Simulation summary

## one C guest atom on free-standing monolayer h-BN with a double vacancy (two neighbouring atoms removed)
rev-vdW-DF2 on r2SCAN+rVV10 geometries results
remark: r2SCAN+rVV10 missed the one such barrier measured; the top is a crossing of two spin states, not a saddle; partly strain, at r2SCAN+rVV10's lattice constant
transition-state energy for passing through, relative to an adatom on the pristine sheet: -7.22 eV